DFT results

Q: What does DFT-r2SCAN give for the ytterbium copper antimonide YbCuSb (No. 194)?
A: The barycentre of the filled part of the Sb 5s band referenced to the Fermi energy is -10.48 eV, the number of electrons in occupied 5p states per Sb atom is 3.9 and the barycentre of the filled part of the Sb 5p band referenced to the Fermi energy is -3.52 eV.

Q: What does DFT-r2SCAN give for Y6As3P2S (No. 12)?
A: The barycentre of the filled part of the P 3p band referenced to the Fermi energy is -2.97 eV, the number of electrons in occupied 3p states per S atom is 4.7 and the barycentre of the filled part of the S 3p band referenced to the Fermi energy is -4.89 eV.